RPBE//rev-vdW-DF2 gives CCHCHCCHC/C49-TiSi2(021) (Si-terminated, a < c < b) (remark: the same calculation in rev-vdW-DF2 missed its lab check) an energy of formation from CH4(g) and H2(g) of 8.90 eV.
rev-vdW-DF2 gives CH3NCH adsorbed on Ni-terminated δ-Ni2Si(100) (axes b < a < c) (remark: this method missed its lab check) a formation energy E_f with respect to gaseous CH4, NH3 and H2 of 1.86 eV.
HSE gives a Ga vacancy near the interface of Al2O3 on GaN(0001) (6.1 Å into the GaN from interface 1, the Ga face, (0001), of GaN against Al2O3, at a site bonded to 4 N, Fermi level at the VBM of GaN, against α-Ga) (remark: one site in one model; a broken-symmetry spin state; a hybrid's energy for a metal is a doubtful reference; not checked against measurements) a ΔHf (q = +1) of 7.19 eV.
HISS predicts that one N atom replacing one O atom in amorphous In-Ga-Zn oxide (In:Ga:Zn atomic ratio 3:1:1) (where the host O had bonds of 2.00 Å to Ga and 2.19, 2.32 and 2.34 Å to In, Fermi level at the bottom of the conduction band, with respect to 1/2 N2 and 1/2 O2) (remark: a learned potential made the glass; not checked against measurements, and a related check on crystals missed; a single hole may be bound too weakly; one site in one model) has a charged-state formation energy (q = 0) of 5.17 eV.
HSE gives an O vacancy near the interface of SiO2 on Si0.75Ge0.25(001) strained to Si (molecular O2 reference state, Fermi level at Ev of Si0.75Ge0.25, site bonded to 2 Si lying 2.7 Å into amorphous SiO2 from interface 1) (remark: one site in one model; not checked against measurements) a ΔHf (q = +1) of 8.38 eV and a ΔHf (q = 0) of 5.46 eV.
HSE06 (relaxed in HSE06) predicts that F on O's site in amorphous In-Ga-Zn oxide (In:Ga:Zn = 2:3:1) (mean over sites, Fermi level at the conduction band minimum, against ½F2 and ½O2) (remark: a learned potential made the glass; not checked against measurements) has a charged-state formation energy (q = +1) of -0.58 eV.
optB88-vdW//rev-vdW-DF2 gives CCHCHC(O)CHC adsorbed on Ru(10-15) (remark: the same calculation in rev-vdW-DF2 missed its lab check) a formation energy E_f with respect to gaseous CH4, H2O and H2 of 5.53 eV.
optB88-vdW//rev-vdW-DF2 predicts that CHCHCHCC on Mo(111) (remark: the same calculation in rev-vdW-DF2 missed its lab check) has an energy of formation from CH4(g) and H2(g) of 3.86 eV.
RPBE//rev-vdW-DF2 gives cyclo[CCCH2CHCHCHCHCH] adsorbed on Si-terminated IrSi(011) (axes b < a < c) (remark: the same calculation in rev-vdW-DF2 missed its lab check) an energy of formation from CH4(g) and H2(g) of 11.29 eV.
DD-PBE0 predicts that N on O's site in amorphous InGaZnO4 (cooled at 3 K/ps) (at an O site originally bonded to Ga at 1.89 Å, Ga at 1.89 Å, Ga at 1.92 Å, Fermi level at the conduction band minimum, against ½N2 and ½O2) (remark: a learned potential made the glass; not checked against measurements, and a related check on crystals missed; one site in one model; includes a lasting rearrangement of the glass) has a charged-state formation energy (q = +1) of 5.49 eV.
r²SCAN predicts that fluorine substituting for oxygen in amorphous gallium zinc oxide with Ga:Zn = 1:5 (averaged over sites, Fermi level at EC, chemical potentials from ½F2 and ½O2) (remark: a learned potential made the glass; not checked against measurements) has a charged-state formation energy (q = +1) of -0.80 eV.
r²SCAN gives oxygen interstitial (O_i) in amorphous In2O3 (at a site where it rests at charge 0 as a peroxide ion, with O bonded to In at 2.13 Å, and O bonded to In at 2.11 Å, In at 2.17 Å, Fermi level at the conduction band minimum, against ½O2) (remark: a learned potential made the glass; not checked against measurements, and a related check on crystals missed; a single hole may be bound too weakly; one site in one model; includes a lasting rearrangement of the glass) a charged-state formation energy (q = -1) of 0.44 eV.